First-principles data

formula  symmetry  case  functional  result
cobalt boride Co3B2  Pnma, No. 62  -  r²SCAN  formation energy -0.09 eV per atom
SrPb(SeO4)2  I-4  -  diffusion Monte Carlo on cohesion (with LDA's fixed nodes)  cohesive energy by diffusion Monte Carlo 4.12 eV per atom
barium nickel telluride Ba3NiTe4  P21/c, No. 14  -  r²SCAN  net magnetic moment 0.00 μB per atom
strontium lanthanum tantalum oxide Sr2LaTaO6  P21, No. 4  -  SCAN  formation energy -3.38 eV per atom
strontium indium aluminum oxide SrInAlO4  Pnma, No. 62  -  r2SCAN+rVV10  volume 14.4 Å³ per atom
palladium indium silicide Pd2InSi  P21/m, No. 11  -  r²SCAN  formation energy -0.53 eV per atom
CoCu2SbO5  C2, No. 5  -  r2SCAN+U+rVV10  formation energy -1.15 eV per atom
ordered In0.5Al1.5S3  P31, No. 144  -  r²SCAN  shear modulus 22 GPa; Young's modulus 55 GPa
Zn2Mg2SiN4  Cmcm, No. 63  -  r²SCAN  net magnetic moment 0.00 μB per atom
yttrium bismuth cobalt selenide YBiCo2Se5  P21/m, No. 11  -  r2SCAN+rVV10  volume 24.9 Å³ per atom
Cr2NiGeO6  R3, No. 146  along: 0 0 1  r²SCAN  ideal tensile strength 45.6 GPa; tensile strain at the peak stress 18 %
magnesium niobium nitride Mg2NbN3  I4/m, No. 87  -  r²SCAN  net magnetic moment 0.00 μB per atom